DFT results

TiSi2 in Fddd, C54 structure, axes b < a < c, in uniaxial strain normal to (001), lateral lattice held by r²SCAN (remark: past the first instability in r2SCAN) -> elastic strain energy per atom under a tensile strain of 12% 185.4 meV atom⁻¹, elastic strain energy per atom under a tensile strain of 15% 261.8 meV atom⁻¹, elastic strain energy per atom under a tensile strain of 18% 341.8 meV atom⁻¹, elastic strain energy per atom under a tensile strain of 21% 424.0 meV atom⁻¹, elastic strain energy per atom under a tensile strain of 24% 507.0 meV atom⁻¹, elastic strain energy per atom under a tensile strain of 27% 588.9 meV atom⁻¹
Mo in Im-3m, in shear on (123) along [11-1], other stresses relaxed by r²SCAN -> deformation energy (1.4% strain in shear) 1.3 meV atom⁻¹, deformation energy (3.5% strain in shear) 8.1 meV atom⁻¹, deformation energy (7% strain in shear) 32.1 meV atom⁻¹, deformation energy (10.5% strain in shear) 69.6 meV atom⁻¹, deformation energy (14% strain in shear) 117.3 meV atom⁻¹, deformation energy (17.5% strain in shear) 171.4 meV atom⁻¹
Nb in Im-3m, in shear on (112) along [-1-11], other stresses relaxed by r²SCAN (remark: the structure may change to another form before the highest stress) -> deformation energy (14% strain in shear) 31.1 meV atom⁻¹, deformation energy (17.5% strain in shear) 52.9 meV atom⁻¹, deformation energy (21% strain in shear) 77.7 meV atom⁻¹, deformation energy (22.8% strain in shear) 90.2 meV atom⁻¹, deformation energy (24.5% strain in shear) 102.0 meV atom⁻¹
SrTiO3 in Pm-3m, cubic perovskite structure, in shear on (001) along [100], other stresses relaxed by r²SCAN (remark: in r2SCAN the structure is unstable, or nearly so, even before it's strained) -> deformation energy (1.4% strain in shear) 0.9 meV atom⁻¹, deformation energy (3.5% strain in shear) 5.6 meV atom⁻¹, deformation energy (7% strain in shear) 22.4 meV atom⁻¹, deformation energy (10.5% strain in shear) 50.7 meV atom⁻¹, deformation energy (14% strain in shear) 90.6 meV atom⁻¹, deformation energy (17.5% strain in shear) 142.3 meV atom⁻¹
AlN in P63mc, ordered alloy with B on 1 of 4 Al sites, wurtzite structure, neutral Al3BN4 cell of symmetry P3m1, B fills whole (0001) planes, in tension along [0001], other stresses relaxed by r²SCAN -> elastic strain energy per atom under a tensile strain of 15% 265.9 meV atom⁻¹, elastic strain energy per atom under a tensile strain of 17.5% 338.8 meV atom⁻¹, elastic strain energy per atom under a tensile strain of 20% 407.1 meV atom⁻¹
Al₃Sc in Pm-3m, L12 structure, in tension along [111], other stresses relaxed by r²SCAN -> elastic strain energy per atom under a tensile strain of 1% 1.0 meV atom⁻¹, elastic strain energy per atom under a tensile strain of 2.5% 6.2 meV atom⁻¹, elastic strain energy per atom under a tensile strain of 5% 23.0 meV atom⁻¹, elastic strain energy per atom under a tensile strain of 7.5% 48.0 meV atom⁻¹, elastic strain energy per atom under a tensile strain of 10% 79.5 meV atom⁻¹, elastic strain energy per atom under a tensile strain of 12.5% 116.2 meV atom⁻¹
Ti in P6₃/mmc, in shear on (0001) along [2-1-10], other stresses relaxed by r²SCAN (remark: in r2SCAN the structure is unstable, or nearly so, even before it's strained) -> deformation energy (1.4% strain in shear) 0.6 meV atom⁻¹, deformation energy (3.5% strain in shear) 3.5 meV atom⁻¹, deformation energy (7% strain in shear) 13.6 meV atom⁻¹, deformation energy (10.5% strain in shear) 29.3 meV atom⁻¹, deformation energy (14% strain in shear) 49.4 meV atom⁻¹, deformation energy (17.5% strain in shear) 72.1 meV atom⁻¹
LiTaO₃ in R3c, LiNbO3-type structure, in uniaxial strain normal to (10-10), lateral lattice held by r²SCAN -> elastic strain energy per atom under a tensile strain of 1.2% 0.9 meV atom⁻¹, elastic strain energy per atom under a tensile strain of 3% 6.2 meV atom⁻¹, elastic strain energy per atom under a tensile strain of 6% 23.5 meV atom⁻¹, elastic strain energy per atom under a tensile strain of 7.5% 35.2 meV atom⁻¹, elastic strain energy per atom under a tensile strain of 8.1% 40.0 meV atom⁻¹, elastic strain energy per atom under a tensile strain of 8.6% 44.9 meV atom⁻¹
W in Im-3m, in hydrostatic tension by r²SCAN -> deformation energy at mean linear strain εm = 0.8% 8.9 meV atom⁻¹, deformation energy at mean linear strain εm = 2% 54.0 meV atom⁻¹, deformation energy at mean linear strain εm = 4% 203.2 meV atom⁻¹, deformation energy at mean linear strain εm = 6% 430.0 meV atom⁻¹, deformation energy at mean linear strain εm = 8% 719.1 meV atom⁻¹, deformation energy at mean linear strain εm = 10% 1057.5 meV atom⁻¹
GaAs in F-43m, in compression along [110], other stresses relaxed by r²SCAN -> stored elastic energy at 12% strain in compression 159.2 meV atom⁻¹, stored elastic energy at 14% strain in compression 224.6 meV atom⁻¹
Si in Fd-3m, periodically ordered alloy containing 1 C_Si per 32 Si lattice sites, neutral Si31C cell of symmetry I-43m, in tension along [111], other stresses relaxed by r²SCAN -> elastic strain energy per atom under a tensile strain of 12.8% 167.3 meV atom⁻¹
Cu in Fm-3m, in uniaxial strain normal to (110), lateral lattice held by r²SCAN (remark: past the first instability in r2SCAN) -> elastic strain energy per atom under a tensile strain of 33% 400.1 meV atom⁻¹, elastic strain energy per atom under a tensile strain of 36% 447.7 meV atom⁻¹, elastic strain energy per atom under a tensile strain of 39% 495.6 meV atom⁻¹, elastic strain energy per atom under a tensile strain of 42% 543.3 meV atom⁻¹, elastic strain energy per atom under a tensile strain of 45% 591.2 meV atom⁻¹, elastic strain energy per atom under a tensile strain of 48% 639.0 meV atom⁻¹
CaF2 in Fm-3m, fluorite-type structure, in tension along [111], other stresses relaxed by r²SCAN -> elastic strain energy per atom under a tensile strain of 1% 0.4 meV atom⁻¹, elastic strain energy per atom under a tensile strain of 2.5% 2.3 meV atom⁻¹, elastic strain energy per atom under a tensile strain of 5% 8.5 meV atom⁻¹, elastic strain energy per atom under a tensile strain of 7.5% 17.7 meV atom⁻¹, elastic strain energy per atom under a tensile strain of 10% 29.2 meV atom⁻¹
SiO₂ in P3₁21, α-quartz structure, in compression along [10-10], other stresses relaxed by r²SCAN -> stored elastic energy at 23% strain in compression 240.8 meV atom⁻¹, stored elastic energy at 24% strain in compression 263.5 meV atom⁻¹
Ni in Fm-3m, in tension along [110], other stresses relaxed by PBEsol -> elastic strain energy per atom under a tensile strain of 1% 1.0 meV atom⁻¹, elastic strain energy per atom under a tensile strain of 2.5% 5.4 meV atom⁻¹, elastic strain energy per atom under a tensile strain of 5% 18.5 meV atom⁻¹, elastic strain energy per atom under a tensile strain of 6.2% 26.6 meV atom⁻¹, elastic strain energy per atom under a tensile strain of 7.5% 35.3 meV atom⁻¹, elastic strain energy per atom under a tensile strain of 8.5% 42.1 meV atom⁻¹
RuAl in Pm-3m, in shear on (110) along [1-10], other stresses relaxed by r²SCAN -> deformation energy (1.4% strain in shear) 0.7 meV atom⁻¹, deformation energy (3.5% strain in shear) 4.6 meV atom⁻¹, deformation energy (7% strain in shear) 18.7 meV atom⁻¹, deformation energy (10.5% strain in shear) 42.2 meV atom⁻¹, deformation energy (14% strain in shear) 75.3 meV atom⁻¹, deformation energy (17.5% strain in shear) 117.4 meV atom⁻¹
GaN in P63mc, wurtzite structure, in shear on (10-10) along [-12-10], other stresses relaxed by r²SCAN -> deformation energy (21% strain in shear) 161.3 meV atom⁻¹, deformation energy (24.5% strain in shear) 211.1 meV atom⁻¹, deformation energy (28% strain in shear) 263.0 meV atom⁻¹, deformation energy (31.5% strain in shear) 314.7 meV atom⁻¹
NiSi in Pnma, MnP-type structure, axes b < a < c, in tension along [010], other stresses relaxed by r²SCAN -> elastic strain energy per atom under a tensile strain of 12.5% 65.7 meV atom⁻¹, elastic strain energy per atom under a tensile strain of 15% 89.3 meV atom⁻¹, elastic strain energy per atom under a tensile strain of 15.8% 96.9 meV atom⁻¹, elastic strain energy per atom under a tensile strain of 16.6% 104.7 meV atom⁻¹, elastic strain energy per atom under a tensile strain of 17.5% 114.0 meV atom⁻¹, elastic strain energy per atom under a tensile strain of 18.1% 119.9 meV atom⁻¹
Pt in Fm-3m, in shear on (110) along [001], other stresses relaxed by r²SCAN (remark: a lower, probably false magnetic state was set aside) -> deformation energy (1.4% strain in shear) 0.5 meV atom⁻¹, deformation energy (3.5% strain in shear) 2.9 meV atom⁻¹
Rh in Fm-3m, in biaxial tension in (100), equal strains in the plane, free along its normal by r²SCAN (remark: run without spin, though a magnetic state lies lower at the highest stress) -> elastic strain energy per atom under a biaxial strain of 0.8% 2.5 meV atom⁻¹, elastic strain energy per atom under a biaxial strain of 2% 15.1 meV atom⁻¹, elastic strain energy per atom under a biaxial strain of 4% 55.8 meV atom⁻¹, elastic strain energy per atom under a biaxial strain of 6% 116.0 meV atom⁻¹
Ir in Fm-3m, in shear on (110) along [1-10], other stresses relaxed by r²SCAN (remark: past the first instability in r2SCAN) -> deformation energy (14% strain in shear) 161.5 meV atom⁻¹, deformation energy (17.5% strain in shear) 245.5 meV atom⁻¹, deformation energy (21% strain in shear) 341.3 meV atom⁻¹, deformation energy (24.5% strain in shear) 444.2 meV atom⁻¹, deformation energy (28% strain in shear) 549.6 meV atom⁻¹, deformation energy (29.8% strain in shear) 602.4 meV atom⁻¹
NiAl in Pm-3m, in shear on (123) along [-1-11], other stresses relaxed by r²SCAN -> deformation energy (21% strain in shear) 57.1 meV atom⁻¹, deformation energy (24.5% strain in shear) 73.6 meV atom⁻¹, deformation energy (28% strain in shear) 91.3 meV atom⁻¹, deformation energy (29.8% strain in shear) 100.7 meV atom⁻¹, deformation energy (31.5% strain in shear) 110.5 meV atom⁻¹, deformation energy (35% strain in shear) 130.7 meV atom⁻¹
Ge in Fd-3m, in shear on (111) along [-1-12], other stresses relaxed by r²SCAN -> deformation energy (21% strain in shear) 152.2 meV atom⁻¹
CdTe in F-43m, in tension along [100], other stresses relaxed by r²SCAN (remark: past the first instability in r2SCAN) -> elastic strain energy per atom under a tensile strain of 32.5% 340.9 meV atom⁻¹, elastic strain energy per atom under a tensile strain of 35% 394.3 meV atom⁻¹, elastic strain energy per atom under a tensile strain of 37.5% 450.2 meV atom⁻¹, elastic strain energy per atom under a tensile strain of 40% 507.9 meV atom⁻¹, elastic strain energy per atom under a tensile strain of 42.5% 566.3 meV atom⁻¹, elastic strain energy per atom under a tensile strain of 45% 623.8 meV atom⁻¹